Computed values

When substitutional C on the O site paired with substitutional Si on the Ga site (C_O–Si_Ga) in monoclinic Ga2O3 (global-minimum configuration found for each charge state) is calculated with HSE06 (remark: the pair may not be bound; not checked against measurements), the hydrostatic strain-induced shift in formation energy for charge state q = +1 at ΔV/V = -1.5%, with EF at the valence band maximum is 3 meV, the hydrostatic strain-induced shift in formation energy for charge state q = +1 at ΔV/V = +1.5%, with EF at the valence band maximum is -5 meV, the ΔE_form (-2% biaxial strain, (001) plane, q = +1, EF at VBM) is 374 meV, the ΔE_form (+2% biaxial strain, (001) plane, q = +1, EF at VBM) is -250 meV, the strain-induced shift in formation energy for charge state q = +1 with EF at the valence band maximum, uniaxial stress along [100], ε = -1% is 87 meV and the strain-induced shift in formation energy for charge state q = +1 with EF at the valence band maximum, uniaxial stress along [100], ε = +1% is -81 meV.

We ran HSE06 on interstitial H next to interstitial O in zinc-blende SiGe in F-43m (an ordered alloy, in its lowest form at each charge) (remark: not checked against measurements) and found that its hydrostatic strain-induced shift in formation energy for charge state q = +1 at ΔV/V = -1.5%, with EF at the valence band maximum is 134 meV, its hydrostatic strain-induced shift in formation energy for charge state q = +1 at ΔV/V = +1.5%, with EF at the valence band maximum is -130 meV, its ΔEf at -2% biaxial strain in the (001) plane, lowest-energy defect orientation, q = +1, EF = E_VBM is 313 meV, its ΔEf at +2% biaxial strain in the (001) plane, lowest-energy defect orientation, q = +1, EF = E_VBM is -68 meV, its ΔE_form (-1% strain, uniaxial stress ∥ [110], q = +1, EF at VBM, most stable orientation) is 74 meV and its ΔE_form (+1% strain, uniaxial stress ∥ [110], q = +1, EF at VBM, most stable orientation) is -65 meV.

We ran HSE06 on substitutional P on the C site (P_C) in 4H-SiC (global-minimum configuration found for each charge state) (remark: not checked against measurements) and found that its hydrostatic strain-induced shift in formation energy for charge state q = +1 at ΔV/V = -1.5%, with EF at the valence band maximum is 253 meV, its hydrostatic strain-induced shift in formation energy for charge state q = +1 at ΔV/V = +1.5%, with EF at the valence band maximum is -246 meV, its ΔE_form (-2% biaxial strain, (001) plane, q = +1, EF at VBM) is 703 meV, its ΔE_form (+2% biaxial strain, (001) plane, q = +1, EF at VBM) is -489 meV, its strain-induced shift in formation energy for charge state q = +1 with EF at the valence band maximum, uniaxial stress along [100], ε = -1% is 187 meV and its strain-induced shift in formation energy for charge state q = +1 with EF at the valence band maximum, uniaxial stress along [100], ε = +1% is -82 meV.

When substitutional W on the Hf site paired with an O-site vacancy (W_Hf–V_O) in monoclinic HfO2 in No. 14 (global-minimum configuration found for each charge state) is calculated with HSE06 (remark: the supercell may bias an open shell's anisotropy; not checked against measurements), the hydrostatic strain-induced shift in formation energy for charge state q = +1 at ΔV/V = -1.5%, with EF at the valence band maximum is -108 meV, the hydrostatic strain-induced shift in formation energy for charge state q = +1 at ΔV/V = +1.5%, with EF at the valence band maximum is 86 meV, the ΔE_form (-2% biaxial strain, (001) plane, q = +1, EF at VBM) is -377 meV, the ΔE_form (+2% biaxial strain, (001) plane, q = +1, EF at VBM) is 174 meV, the strain-induced shift in formation energy for charge state q = +1 with EF at the valence band maximum, uniaxial stress along [100], ε = -1% is -60 meV and the strain-induced shift in formation energy for charge state q = +1 with EF at the valence band maximum, uniaxial stress along [100], ε = +1% is 55 meV.

When substitutional Ru on the Co site (Ru_Co) in fluorite-type CoSi2 in No. 225 is calculated with PBEsol (remark: not checked against measurements), the change in defect formation energy at -1.5% volumetric strain under hydrostatic deformation is 131 meV, the change in defect formation energy at +1.5% volumetric strain under hydrostatic deformation is -124 meV, the formation energy relative to the unstrained crystal at -2% biaxial strain in the (001) plane is 105 meV, the formation energy relative to the unstrained crystal at +2% biaxial strain in the (001) plane is -152 meV, the ΔE^f (σ ∥ [100], ε = -1%) is 18 meV and the ΔE^f (σ ∥ [100], ε = +1%) is -23 meV.

When substitutional Ag on the Mg site (Ag_Mg) in rock-salt MgO (global-minimum configuration found for each charge state) is calculated with HSE06 (remark: the supercell may bias an open shell's anisotropy; not checked against measurements), the hydrostatic strain-induced shift in formation energy for charge state q = +1 at ΔV/V = -1.5%, with EF at the valence band maximum is 92 meV, the hydrostatic strain-induced shift in formation energy for charge state q = +1 at ΔV/V = +1.5%, with EF at the valence band maximum is -87 meV, the ΔEf at -2% biaxial strain in the (001) plane, lowest-energy defect orientation, q = +1, EF = E_VBM is 238 meV, the ΔEf at +2% biaxial strain in the (001) plane, lowest-energy defect orientation, q = +1, EF = E_VBM is -110 meV, the ΔE_form (-1% strain, uniaxial stress ∥ [110], q = +1, EF at VBM, most stable orientation) is 72 meV and the ΔE_form (+1% strain, uniaxial stress ∥ [110], q = +1, EF at VBM, most stable orientation) is 7 meV.

We ran HSE06 on C on Si's site next to F on O's site in α-quartz SiO2 in P3221 (in its lowest form at each charge) (remark: the supercell may bias an open shell's anisotropy; not checked against measurements) and found that its formation energy change ΔE_form of the defect in charge state 0 for a -1.5% hydrostatic change in cell volume is -11 meV, its formation energy change ΔE_form of the defect in charge state 0 for a +1.5% hydrostatic change in cell volume is 12 meV, its change in defect formation energy at -2% biaxial strain in the (001) plane for charge state 0 is -2 meV, its change in defect formation energy at +2% biaxial strain in the (001) plane for charge state 0 is 10 meV, its ΔE_form (-1% strain, uniaxial stress ∥ [100], q = 0, most stable orientation) is -22 meV and its ΔE_form (+1% strain, uniaxial stress ∥ [100], q = 0, most stable orientation) is -24 meV.

We ran HSE06 on a substitutional Re impurity (Re_Si) in diamond cubic Si (global-minimum configuration found for each charge state) and found that its hydrostatic strain-induced shift in formation energy for charge state q = +1 at ΔV/V = -1.5%, with EF at the valence band maximum is 32 meV and its hydrostatic strain-induced shift in formation energy for charge state q = +1 at ΔV/V = +1.5%, with EF at the valence band maximum is -31 meV.

We ran HSE06 on a vacancy of O in rhombohedral LaAlO3 in R-3c (in its lowest form at each charge) (remark: rough, as the host's stress is far from linear; not checked against measurements) and found that its hydrostatic strain-induced shift in formation energy for charge state q = +2 at ΔV/V = -1.5%, with EF at the valence band maximum is 2 meV, its hydrostatic strain-induced shift in formation energy for charge state q = +2 at ΔV/V = +1.5%, with EF at the valence band maximum is -8 meV, its ΔE_form (+2% biaxial strain, (001) plane, q = +2, EF at VBM) is 149 meV, its ΔE_form (-1% strain, uniaxial stress ∥ [100], q = +2, EF at VBM, most stable orientation) is 150 meV and its ΔE_form (+1% strain, uniaxial stress ∥ [100], q = +2, EF at VBM, most stable orientation) is 71 meV.

We ran HSE06 on substitutional P on the Si site paired with the H interstitial (P_Si–H_i) in β-Si3N4 (global-minimum configuration found for each charge state) (remark: the pair may not be bound; not checked against measurements) and found that its hydrostatic strain-induced shift in formation energy for charge state q = +2 at ΔV/V = -1.5%, with EF at the valence band maximum is -14 meV, its hydrostatic strain-induced shift in formation energy for charge state q = +2 at ΔV/V = +1.5%, with EF at the valence band maximum is 12 meV, its ΔE_form (-2% biaxial strain, (001) plane, q = +2, EF at VBM) is 34 meV, its ΔE_form (+2% biaxial strain, (001) plane, q = +2, EF at VBM) is -67 meV, its ΔE_form (-1% strain, uniaxial stress ∥ [100], q = +2, EF at VBM, most stable orientation) is 2 meV and its ΔE_form (+1% strain, uniaxial stress ∥ [100], q = +2, EF at VBM, most stable orientation) is -16 meV.

When an O-site vacancy paired with a Zr-site vacancy (V_O–V_Zr) in ZrSiO4 in No. 141 (global-minimum configuration found for each charge state) is calculated with HSE06 (remark: not checked against measurements), the formation energy change ΔE_form of the defect in charge state 0 for a -1.5% hydrostatic change in cell volume is 105 meV, the formation energy change ΔE_form of the defect in charge state 0 for a +1.5% hydrostatic change in cell volume is -162 meV, the change in defect formation energy at -2% biaxial strain in the (001) plane for charge state 0 is -65 meV, the change in defect formation energy at +2% biaxial strain in the (001) plane for charge state 0 is -236 meV, the ΔE_form (-1% strain, uniaxial stress ∥ [100], q = 0, most stable orientation) is -106 meV and the ΔE_form (+1% strain, uniaxial stress ∥ [100], q = 0, most stable orientation) is -153 meV.

When Ge on N's site in wurtzite AlN in P63mc (in its lowest form at each charge) is calculated with HSE06 (remark: not checked against measurements), the hydrostatic strain-induced shift in formation energy for charge state q = +1 at ΔV/V = -1.5%, with EF at the valence band maximum is 342 meV, the hydrostatic strain-induced shift in formation energy for charge state q = +1 at ΔV/V = +1.5%, with EF at the valence band maximum is -335 meV, the ΔE_form (-2% biaxial strain, (001) plane, q = +1, EF at VBM) is 350 meV, the ΔE_form (+2% biaxial strain, (001) plane, q = +1, EF at VBM) is -600 meV, the ΔE_form (-1% strain, uniaxial stress ∥ [100], q = +1, EF at VBM, most stable orientation) is 49 meV and the ΔE_form (+1% strain, uniaxial stress ∥ [100], q = +1, EF at VBM, most stable orientation) is -142 meV.

When Sb on Al's site in α-Al2O3 in R-3c (in its lowest form at each charge) is calculated with HSE06 (remark: the supercell may bias an open shell's anisotropy; not checked against measurements), the hydrostatic strain-induced shift in formation energy for charge state q = -1 at ΔV/V = -1.5%, with EF at the valence band maximum is 441 meV, the hydrostatic strain-induced shift in formation energy for charge state q = -1 at ΔV/V = +1.5%, with EF at the valence band maximum is -433 meV, the ΔE_form (-2% biaxial strain, (001) plane, q = -1, EF at VBM) is 1101 meV, the ΔE_form (+2% biaxial strain, (001) plane, q = -1, EF at VBM) is -1279 meV, the strain-induced shift in formation energy for charge state q = -1 with EF at the valence band maximum, uniaxial stress along [100], ε = -1% is 186 meV and the strain-induced shift in formation energy for charge state q = -1 with EF at the valence band maximum, uniaxial stress along [100], ε = +1% is -231 meV.

We ran PBEsol on vanadium (V, which isn't a vacancy) on Ti's site in rock-salt TiN in Fm-3m (remark: not checked against measurements) and found that its change in defect formation energy at -1.5% volumetric strain under hydrostatic deformation is -48 meV, its change in defect formation energy at +1.5% volumetric strain under hydrostatic deformation is 47 meV, its formation energy relative to the unstrained crystal at -2% biaxial strain in the (001) plane is -114 meV, its formation energy relative to the unstrained crystal at +2% biaxial strain in the (001) plane is 88 meV, its ΔE^f (σ ∥ [100], ε = -1%) is -23 meV and its ΔE^f (σ ∥ [100], ε = +1%) is 20 meV.

When a lattice vacancy paired with the H interstitial (V_C–H_i) in C in No. 227 (global-minimum configuration found for each charge state) is calculated with HSE06, the formation energy change ΔE_form of the defect in charge state 0 for a -1.5% hydrostatic change in cell volume is 103 meV, the formation energy change ΔE_form of the defect in charge state 0 for a +1.5% hydrostatic change in cell volume is -111 meV, the formation energy relative to the unstrained crystal at -2% biaxial strain in the (001) plane, most stable orientation, defect charge 0 is 103 meV, the formation energy relative to the unstrained crystal at +2% biaxial strain in the (001) plane, most stable orientation, defect charge 0 is -386 meV, the ΔE_form (-1% strain, uniaxial stress ∥ [110], q = 0, most stable orientation) is 5 meV and the ΔE_form (+1% strain, uniaxial stress ∥ [110], q = 0, most stable orientation) is -100 meV.

We ran HSE06 on Al on Ga's site next to F on N's site in wurtzite GaN in P63mc (in its lowest form at each charge) (remark: not checked against measurements) and found that its hydrostatic strain-induced shift in formation energy for charge state q = +2 at ΔV/V = -1.5%, with EF at the valence band maximum is 100 meV, its hydrostatic strain-induced shift in formation energy for charge state q = +2 at ΔV/V = +1.5%, with EF at the valence band maximum is -102 meV, its ΔE_form (-2% biaxial strain, (001) plane, q = +2, EF at VBM) is 327 meV, its ΔE_form (+2% biaxial strain, (001) plane, q = +2, EF at VBM) is -93 meV, its ΔE_form (-1% strain, uniaxial stress ∥ [100], q = +2, EF at VBM, most stable orientation) is 129 meV and its ΔE_form (+1% strain, uniaxial stress ∥ [100], q = +2, EF at VBM, most stable orientation) is 9 meV.

When Li on Ti's site in alpha-Ti in P63/mmc is calculated with PBEsol (remark: this method missed its lab check), the change in defect formation energy at -1.5% volumetric strain under hydrostatic deformation is -25 meV, the change in defect formation energy at +1.5% volumetric strain under hydrostatic deformation is 20 meV, the formation energy relative to the unstrained crystal at -2% biaxial strain in the (001) plane is -48 meV, the formation energy relative to the unstrained crystal at +2% biaxial strain in the (001) plane is 22 meV, the ΔE^f (σ ∥ [100], ε = -1%) is -2 meV and the ΔE^f (σ ∥ [100], ε = +1%) is 9 meV.

We ran HSE06 on Co on Ge's site in rutile GeO2 in P42/mnm (in its lowest form at each charge) (remark: not checked against measurements) and found that its hydrostatic strain-induced shift in formation energy for charge state q = -1 at ΔV/V = -1.5%, with EF at the valence band maximum is -6 meV, its hydrostatic strain-induced shift in formation energy for charge state q = -1 at ΔV/V = +1.5%, with EF at the valence band maximum is 2 meV, its ΔE_form (-2% biaxial strain, (001) plane, q = -1, EF at VBM) is -12 meV, its ΔE_form (+2% biaxial strain, (001) plane, q = -1, EF at VBM) is 19 meV, its strain-induced shift in formation energy for charge state q = -1 with EF at the valence band maximum, uniaxial stress along [100], ε = -1% is 4 meV and its strain-induced shift in formation energy for charge state q = -1 with EF at the valence band maximum, uniaxial stress along [100], ε = +1% is 8 meV.

We ran PBEsol on substitutional Ru on the Al site (Ru_Al) in CsCl-type NiAl (remark: not checked against measurements) and found that its change in defect formation energy at -1.5% volumetric strain under hydrostatic deformation is 22 meV, its change in defect formation energy at +1.5% volumetric strain under hydrostatic deformation is -19 meV, its formation energy relative to the unstrained crystal at -2% biaxial strain in the (001) plane is -44 meV, its formation energy relative to the unstrained crystal at +2% biaxial strain in the (001) plane is -70 meV, its ΔE^f (σ ∥ [100], ε = -1%) is -2 meV and its ΔE^f (σ ∥ [100], ε = +1%) is -8 meV.

When substitutional N on the O site (N_O) in monoclinic ZrO2 (global-minimum configuration found for each charge state) is calculated with HSE06 (remark: the supercell may bias an open shell's anisotropy; not checked against measurements), the hydrostatic strain-induced shift in formation energy for charge state q = +2 at ΔV/V = -1.5%, with EF at the valence band maximum is 63 meV, the hydrostatic strain-induced shift in formation energy for charge state q = +2 at ΔV/V = +1.5%, with EF at the valence band maximum is -76 meV, the ΔE_form (-2% biaxial strain, (001) plane, q = +2, EF at VBM) is -84 meV, the ΔE_form (+2% biaxial strain, (001) plane, q = +2, EF at VBM) is -77 meV, the strain-induced shift in formation energy for charge state q = +2 with EF at the valence band maximum, uniaxial stress along [100], ε = -1% is -11 meV and the strain-induced shift in formation energy for charge state q = +2 with EF at the valence band maximum, uniaxial stress along [100], ε = +1% is 9 meV.

When substitutional C on the La site (C_La) in hexagonal La2O3 in No. 164 (global-minimum configuration found for each charge state) is calculated with HSE06 (remark: the same atoms are lower as another defect; the supercell may bias an open shell's anisotropy; not checked against measurements), the hydrostatic strain-induced shift in formation energy for charge state q = -3 at ΔV/V = -1.5%, with EF at the valence band maximum is 249 meV, the hydrostatic strain-induced shift in formation energy for charge state q = -3 at ΔV/V = +1.5%, with EF at the valence band maximum is -274 meV, the ΔE_form (-2% biaxial strain, (001) plane, q = -3, EF at VBM) is 200 meV, the ΔE_form (+2% biaxial strain, (001) plane, q = -3, EF at VBM) is -712 meV, the ΔE_form (-1% strain, uniaxial stress ∥ [100], q = -3, EF at VBM, most stable orientation) is -106 meV and the ΔE_form (+1% strain, uniaxial stress ∥ [100], q = -3, EF at VBM, most stable orientation) is -137 meV.

When a substitutional C impurity paired with the F interstitial (C_Ge–F_i) in diamond-cubic Ge in No. 227 (global-minimum configuration found for each charge state) is calculated with HSE06, the hydrostatic strain-induced shift in formation energy for charge state q = +1 at ΔV/V = -1.5%, with EF at the valence band maximum is -72 meV, the hydrostatic strain-induced shift in formation energy for charge state q = +1 at ΔV/V = +1.5%, with EF at the valence band maximum is 68 meV, the ΔEf at -2% biaxial strain in the (001) plane, lowest-energy defect orientation, q = +1, EF = E_VBM is -61 meV, the ΔEf at +2% biaxial strain in the (001) plane, lowest-energy defect orientation, q = +1, EF = E_VBM is 245 meV, the ΔE_form (-1% strain, uniaxial stress ∥ [110], q = +1, EF at VBM, most stable orientation) is -4 meV and the ΔE_form (+1% strain, uniaxial stress ∥ [110], q = +1, EF at VBM, most stable orientation) is 19 meV.

We ran PBEsol on a substitutional Re impurity (Re_Ta) in bcc Ta (remark: this method missed its lab check) and found that its change in defect formation energy at -1.5% volumetric strain under hydrostatic deformation is -77 meV, its change in defect formation energy at +1.5% volumetric strain under hydrostatic deformation is 76 meV, its formation energy relative to the unstrained crystal at -2% biaxial strain in the (110) plane is -96 meV, its formation energy relative to the unstrained crystal at +2% biaxial strain in the (110) plane is 96 meV, its ΔE^f (σ ∥ [100], ε = -1%) is -12 meV and its ΔE^f (σ ∥ [100], ε = +1%) is 15 meV.

We ran HSE06 on substitutional Al on the Zn site paired with substitutional Li on the Zn site (Al_Zn–Li_Zn) in InGaZnO4 in No. 10 (cation-ordered supercell, global-minimum configuration found per charge state) (remark: the supercell may bias an open shell's anisotropy; not checked against measurements) and found that its hydrostatic strain-induced shift in formation energy for charge state q = +1 at ΔV/V = -1.5%, with EF at the valence band maximum is -72 meV, its hydrostatic strain-induced shift in formation energy for charge state q = +1 at ΔV/V = +1.5%, with EF at the valence band maximum is 61 meV, its ΔE_form (-2% biaxial strain, (001) plane, q = +1, EF at VBM) is -286 meV, its ΔE_form (+2% biaxial strain, (001) plane, q = +1, EF at VBM) is 241 meV, its strain-induced shift in formation energy for charge state q = +1 with EF at the valence band maximum, uniaxial stress along [100], ε = -1% is -31 meV and its strain-induced shift in formation energy for charge state q = +1 with EF at the valence band maximum, uniaxial stress along [100], ε = +1% is 29 meV.